Crystal & Symmetry & Method & Result \\
\hline
monoclinic Sr$_2$MnPaS$_6$ & P2$_1$/c, no. 14 & r2SCAN & sizes of spin moments (with spin-orbit coupling, Mn) 3.68 μB; net spin moment (with spin-orbit coupling) 4.00 μB per formula unit \\
orthorhombic Gd$_2$CoSn$_4$ & Amm2, no. 38 & r2SCAN & sizes of spin moments (with spin-orbit coupling, Gd) 7.14 μB; sizes of spin moments (with spin-orbit coupling, Co) 0.86 μB \\
orthorhombic VNi$_2$Pt$_5$ & Pbam, no. 55 & r2SCAN & sizes of spin moments (with spin-orbit coupling, V) 0.99 μB; sizes of spin moments (with spin-orbit coupling, Ni) 0.66 μB; sizes of spin moments (with spin-orbit coupling, Pt) 0.13 μB; net spin moment (with spin-orbit coupling) 0.70 μB per formula unit \\
orthorhombic Cs$_2$MnSnTe$_4$ & Fddd, no. 70 & r2SCAN+rVV10 & sizes of spin moments (with spin-orbit coupling, Mn) 4.37 μB \\
NaAc2US6 & R3 & r2SCAN+rVV10 & sizes of spin moments (with spin-orbit coupling, U) 1.06 μB \\
tetragonal Rb$_2$BaPuF$_8$ & I-4m2, no. 119 & r2SCAN & sizes of spin moments (with spin-orbit coupling, Pu) 3.45 μB; net spin moment (with spin-orbit coupling) 3.85 μB per formula unit \\
orthorhombic URhSi & Pnma, no. 62 & r2SCAN & sizes of spin moments (with spin-orbit coupling, U) 2.05 μB \\
trigonal Nb$_3$Fe$_8$Ir & P3m1, no. 156 & r2SCAN & sizes of spin moments (with spin-orbit coupling, Ir) 0.55 μB; net spin moment (with spin-orbit coupling) 18.26 μB per formula unit \\